Crystal; Symmetry; System; Method; Remark; Result
CCH₂CHC* → CCHCHC* + H* on Ir(211); -; -; optB88-vdW//rev-vdW-DF2; the same calculation in rev-vdW-DF2 missed its lab check; activation energy (E_a) relative to the adsorbed reactant state 1.11 eV
PF₃ adlayer on the Al/Co-terminated CoAl(110) surface; -; 0.91 nm² cell; rev-vdW-DF2; a forced packing, past saturation; "φ (coverage 6.6 nm⁻²) 5.49 eV; mean Bader charge per adsorbate at 6.6 per nm² -0.20 e"
bare Cu(111); -; "surface Cu atom (bonded to 9 Cu, and to C of the adsorbate; 0.2 Å above the adsorbate-free surface's top heavy atom; one of 2 alike) beside intact adsorbed MgCp2, coverage 1.14 per nm²"; PBEsol ΔSCF on r2SCAN+rVV10 geometries; "its lab check passed, but had no case like this; partly dissociated, with a bond stretched by over 18%; at best metastable, as a reacted form is lower"; "binding energy E_b of the copper 2p3/2 level with respect to the Fermi energy after calibration to one experimental line 932.57 eV; copper 2p3/2 core-electron binding energy shift (ΔCEBE) from the same level in the substrate -0.24 eV"
amorphous SiO₂ with surface trimethylsilyloxy (2.1 nm⁻²) and OH (2.1 nm⁻²) species; -; band of the O-H stretch of weakly hydrogen-bonded OH bonded to Si (2 modes per cell), 1.5 nm² cell; r2SCAN+rVV10; "not checked against measurements; one small patch, and a learned potential made the glass"; absolute IR intensity A per cell (E-field perpendicular to the surface) 16 km/mol
electron-impact ion-pair formation from gas-phase Ge(SH) giving Ge⁺ + SH⁻; -; -; B2GP-PLYP-D3(BJ)//ωB97X-D3(BJ); not checked against measurements; thermodynamic threshold (T = 0 K) 8.86 eV
an As dangling bond (backed by one As, one Ga and one In) near the interface of Al2O3 on As-terminated In0.5Ga0.5As(001); -; 1.3 Å into the In0.5Ga0.5As from interface 1, the upper As-terminated (001) face of In0.5Ga0.5As against Al2O3, total charge 0, reaction: As• + H2O → As-OH + H; HSE06 + transition-state theory with a kT/h prefactor; "one path at one site in one model; the released atom ends up bonded, not free; an end point may not be fully relaxed; may include a change elsewhere in the stack; more than one step, with one saddle converged; not checked against measurements"; "log10 of the ZPE-corrected reverse rate constant in s⁻¹ at 125 °C 5.0; log10 of the ZPE-corrected reverse rate constant in s⁻¹ at 400 °C 8.5"
regular O site near the interface between amorphous InGa₃Zn₂O₈ and amorphous Al₂O₃ on top of it; -; 0.8 Å into the amorphous InGa3Zn2O8 from interface 2, total charge +1, reaction: O-H → H on another O, sought towards the channel's middle; r2SCAN + harmonic transition-state theory; "one path at one site in one model; an end point may not be fully relaxed; a higher saddle may be missing; only H's modes are counted; no tunnelling; not checked against measurements"; "KIE (k_H/k_D) of the reverse reaction at 125 °C 1.4; KIE (k_H/k_D) of the reverse reaction at 400 °C 1.3"
gas-phase reaction Sn(NEt2)4 + NH3 → Sn(NH2)(NEt2)3 + HNEt2; -; -; r2SCAN-D4//PBE0-D3(BJ); not checked against measurements; reaction enthalpy at 298 K -8.1 kJ/mol
bare, unpassivated (100) TiN; -; "Si atom (in H9NSi3; bonded to 4 H and N, and to N of the surface) of reacted trisilylamine (rearranged), coverage 0.86 per nm²"; PBEsol ΔSCF on r2SCAN+rVV10 geometries; "its lab check passed, but had no case like this; other products may be lower"; binding energy E_b of the silicon 2p3/2 level with respect to the Fermi energy after calibration to one experimental line 101.30 eV
lone Y atom on a substrate-free pristine hexagonal bilayer SiO₂ membrane; -; -; rev-vdW-DF2 on r2SCAN+rVV10 geometries; "not checked against measurements; the path didn't fully converge"; through-plane migration barrier across the sheet from the deepest site 2.26 eV
one nitrogen atom introduced into the amorphous W₂N structure; -; mean over cells; r²SCAN; "not checked against measurements; the glass itself settled at a saddle, which makes this unsure; leaves out a cell with no converged saddle; exchange with the host's own atoms wasn't searched, and may be easier; a learned potential made the glass"; zero-point correction to the activation energy of permeation (from N2 gas) 0.00 eV
gas-phase reaction CH3CH2SH + Si(OCH3)(OSiH3)3 → CH3OH + Si(OSiH3)3(SCH2CH3); -; "second reactant: a molecular model of a methoxy group; surface modeled: silica"; transition-state theory with Eckart tunneling on ωB97M-V//ωB97X-D3(BJ); not checked against measurements; "log₁₀ of the rate coefficient in cm³ molecule⁻¹ s⁻¹ at 100 °C in the high-pressure limit -34.8; log₁₀ of the rate coefficient in cm³ molecule⁻¹ s⁻¹ at 200 °C in the high-pressure limit -31.0; log₁₀ of the rate coefficient in cm³ molecule⁻¹ s⁻¹ at 300 °C in the high-pressure limit -28.5; log₁₀ of the rate coefficient in cm³ molecule⁻¹ s⁻¹ at 400 °C in the high-pressure limit -26.7"
β-Ga2O3; C2/m; C on O's site next to a vacancy of O, charge 0, on the Ga site with 4 O at 1.84 to 1.87 Å, the O site with 3 Ga at 1.84 to 1.94 Å and the O site with 4 Ga at 1.87 to 2.07 Å, atom: C with 4 Ga at 1.92 to 1.96 Å, part of the defect; r2SCAN ΔSCF; "such values missed their lab check; less sure, as charge may have moved towards the hole"; "ΔE_B(C 1s) relative to C_i (q = +4) -10.56 eV; C 1s XPS shift due to final-state effects (referenced to interstitial carbon in the +4 charge state) -1.28 eV"
InGaZnO₄; #10; substitutional tungsten impurity at the gallium site (W_Ga), with its cations ordered, net spin 0 μB at charge +3 and 1 μB at charge +2; DD-r2SCAN; such barriers missed their lab check, and real ones can be far lower; "activation barrier for capture of an electron at charge +3, Marcus model 0.02 eV; hole capture barrier E_b (classical, CCD, initial charge state q = +2) 0.59 eV; activation barrier for capture of a hole at charge +2, Marcus model 0.51 eV"
nonstoichiometric wurtzite-type Zn₀.₆₇Mg₀.₃₃O in which 6.25% of the oxygen positions are left empty and uncompensated; -; stress-free, one quasi-random Zn32Mg16O45 cell, uniform polarization reversal through the layered hexagonal structure; GGA-PBEsol; "the same calculation in r2SCAN+rVV10 missed its lab check; real films switch at far lower fields"; "theoretical intrinsic coercivity from the steepest slope of the polarization-reversal path, forward 12.7 MV/cm; intrinsic E_c from the steepest slope of the path (backward) 12.9 MV/cm"
hexagonal La₂O₃; -; substitutional ruthenium impurity at the lanthanum site (Ru_La), with the pure elements as reservoirs; HSE; "an unsure finite-size correction; a hybrid suits this metal reservoir poorly; not checked against measurements"; defect formation energy at the valence band maximum (q = +5) 1.03 eV
the reaction H2O* + Cl* → HCl* + OH* on Al/Rh-terminated RhAl(110); -; -; harmonic transition-state theory on rev-vdW-DF2; this method missed its lab check on barriers; "log10 of the forward reaction rate per site in s⁻¹ at unit coverages and 200 °C 3.6; log10 of the forward reaction rate per site in s⁻¹ at unit coverages and 300 °C 5.4; log10 of the forward reaction rate per site in s⁻¹ at unit coverages and 400 °C 6.6; log10 of the reverse rate constant in s⁻¹ at 300 °C, per site at unit coverages 11.3"
the gas-phase reaction BMe2(OEt) → BMe2 + OEt; -; -; r2SCAN-D4//PBE0-D3(BJ); not checked against measurements; bond dissociation enthalpy at 298 K 531.9 kJ/mol
interstitial H near the interface of nitrided SiO2 on 4H-SiC(11-20); -; 1.5 Å into the amorphous SiO2 from interface 2, bonded to 1 N at charge +1, bonded to 1 Si at charge -1; HISS; "one site in one model; its depth differs with its charge; the same calculation in HSE06 missed its lab check"; thermodynamic transition level ε(+1/-1) relative to the 4H-SiC valence band maximum 2.86 eV
the second transition state in the aqueous cleavage of the Ga-As bond of Ga(OH)2(H2O)-AsH2 (a cluster model of GaAs) by acid hydrolysis with H3O⁺; -; "1 further explicit water, etchant at 1 mol/L, hydrolysis; at this point: Ga-As breaks"; ωB97M-V/SMD//B3LYP-D4; the vibrations don't confirm a saddle; "WBI of the Ga–As bond to the leaving group 0.11; intrinsic atomic orbital partial charge on the central gallium atom 1.40 e; leaving As atom charge (IAO) 0.14 e"
gaseous AsMe2⁺; -; cation of: dimethylarsenic; ωB97M-V//ωB97X-D3(BJ); -; ground-state multiplicity 1
Ru(0001) (clean surface); -; "reaction [C4H9S]* + AlMe3 → Me* + [C4H9S]AlMe2* (AlMe3 = trimethylaluminium) at a full inhibitor layer of butanethiol (bound by BuSH → C4H9S* + ½ H2; 5.7 per nm²), less one molecule per cell,, 1.57 nm² cell"; r2SCAN+rVV10; -; "q_B(reacting Ru, TS) from Bader charge analysis -0.33 e; q_B(reacting S, TS) from Bader charge analysis -0.42 e; q_B(reacting Al, TS) from Bader charge analysis 2.21 e; q_B(reacting C, TS) from Bader charge analysis -0.39 e"
reaction iPr-dad* → 2 CH3CH(CH3)NCH* on Si-terminated CoSi2(111); -; iPr-dad: 1,4-diisopropyl-1,4-diazabutadiene; rev-vdW-DF2; not checked against measurements; reaction energy for separately adsorbed reactants and products -0.09 eV
β-Si3N4(0001) with 6.0 NH2 and 6.0 NH per nm²; -; "surface N atom (bonded to 2 H and Si, and to Hf of the adsorbate; donating an H bond to Cl, donating an H bond to N; level with the adsorbate-free surface's top heavy atom; one of 3 alike) beside the adsorbed product of the step N-HfCl3* + NH3 → N-HfCl2(NH2)* + HCl (earlier: HfCl4 binds at N-H and loses Cl as HCl), coverage 0.67 per nm²"; r2SCAN on r2SCAN+rVV10 geometries; the product may have lower forms; "ground-state Bader charge of N -1.64 e; final-state Bader charge of N, including the core-hole charge -1.45 e; range of initial-state N 1s core-level shifts among like atoms (max − min) 0.23 eV"